First-principles data

amorphous In-Zn-O with In:Zn = 1:5, Zn atom (bonded to 3 O; to 4 O without the defect; 2.25 Å from the defect) at an O vacancy (charge +2; the missing O was bonded to 4 Zn; nearest metals Zn at 2.0 Å, Zn at 2.1 Å, Zn at 2.3 Å, Zn at 2.5 Å and Zn at 3.3 Å); r2SCAN meta-GGA (remark: such values missed their lab check; a learned potential made the glass; includes a lasting rearrangement of the glass); quadrupole coupling C_Q of ⁶⁷Zn 48.7 MHz; field-gradient asymmetry η 0.58
amorphous InGaZnO4 (cooled at 3 K/ps), Zn atom (bonded to 4 O; to 5 O without the defect; 2.64 Å from the defect) at an O vacancy (charge +2; the missing O was bonded to 2 In and 1 Ga; nearest metals Ga at 2.3 Å, In at 2.5 Å, Zn at 2.6 Å, In at 2.9 Å and Zn at 3.2 Å); r2SCAN meta-GGA (remark: such values missed their lab check; a learned potential made the glass; includes a lasting rearrangement of the glass); quadrupole coupling C_Q of ⁶⁷Zn 35.9 MHz; field-gradient asymmetry η 0.33
amorphous Ga-Zn oxide (Ga:Zn = 1:5), Zn atom (bonded to 5 O; 2.60 Å from the defect) at interstitial H (charge -1; as a hydroxyl; nearest metals Ga at 2.4 Å, Zn at 2.6 Å, Zn at 2.7 Å, Zn at 2.8 Å and Zn at 2.8 Å); LAK on r2SCAN geometries (remark: such values missed their lab check; a learned potential made the glass; metals trap two of the electrons, and in HSE06 such forms are almost never as stable as charge +1; includes a lasting rearrangement of the glass); quadrupole coupling C_Q of ⁶⁷Zn -18.4 MHz
amorphous Ga-Zn oxide (Ga:Zn = 1:2), Zn atom (bonded to 4 O; to 5 O without the defect; 3.22 Å from the defect) at an O vacancy (charge 0; the missing O was bonded to 1 Ga and 3 Zn; nearest metals Zn at 1.4 Å, Zn at 1.8 Å, Zn at 1.8 Å, Ga at 3.2 Å and Zn at 3.2 Å); HSE06 on r2SCAN geometries (remark: such values missed their lab check; a learned potential made the glass; includes a lasting rearrangement of the glass); quadrupole coupling C_Q of ⁶⁷Zn 38.0 MHz